Calculated properties

Calculations on the neutral nitrogen self-interstitial (N_i) in ordered Ta0.5Nb0.5N (P-3m1, no. 164) (36-atom host supercell) with rSCAN yield a density of states within about 0.4 eV of the Fermi level of 0.322 states/eV per atom.
Calculations on lanthanum at the calcium position (La_Ca) in Ca2CuGa4Pt3 (P-4m2, no. 115) (1 in every 8 substituted) with DFT-HSE06 yield a density of states within about 0.4 eV of the Fermi level of 0.391 states/eV per atom.
With GAM, we obtain for Y15ScSi16 (Fmm2) a density of states within about 0.4 eV of the Fermi level of 0.519 states/eV per atom.
Calculations on Co3FeZr4 (I4/mmm, no. 139) with DFT-r2SCAN yield a density of states within about 0.4 eV of the Fermi level of 0.553 states/eV per atom, a spin polarisation near the Fermi level of 44.13 % and a largest spin moment on one atom of 1.514 μB.
Calculations on a neutral Au vacancy in AuCu (Pmma) (32-atom cell) with DFT-HSE06 yield a density of states within about 0.4 eV of the Fermi level of 0.224 states/eV per atom.
With AM05, we obtain for zirconium at the titanium position (Zr_Ti) (site 2 of 2) in C4TaTi4V3 (R3m, no. 160) (1 in every 8 substituted) a density of states within about 0.4 eV of the Fermi level of 0.821 states/eV per atom.
Calculations on a neutral zirconium-on-scandium antisite (Zr_Sc) (site 3 of 4) in Al2Sc9Zr (P4/mmm, no. 123) (24-atom host supercell) with DFT-PBEsol yield a density of states within about 0.4 eV of the Fermi level of 1.251 states/eV per atom.
With DFT-PBEsol, we obtain for AlAu5Pd6 (Immm, no. 71) (remark: doubtful: it relaxed to a cell whose proportions differ from the given one's by over 8%) a density of states within about 0.4 eV of the Fermi level of 0.500 states/eV per atom.
With HSE12s, we obtain for Ti4N (Cmmm) a density of states within about 0.4 eV of the Fermi level of 0.431 states/eV per atom.
With vdW-DF-cx, we obtain for TiCoGe2 (P4/nmm) a density of states within about 0.4 eV of the Fermi level of 0.644 states/eV per atom.
Calculations on Pt2Si3 (P6_3/mmc, no. 194) with rev-vdW-DF2 yield a density of states within about 0.4 eV of the Fermi level of 0.270 states/eV per atom.
Calculations on copper at the palladium position (Cu_Pd) in Ir9PdW2 (P4/mmm, no. 123) (1 in every 4 substituted) with DFT-PBEsol yield a density of states within about 0.4 eV of the Fermi level of 0.654 states/eV per atom.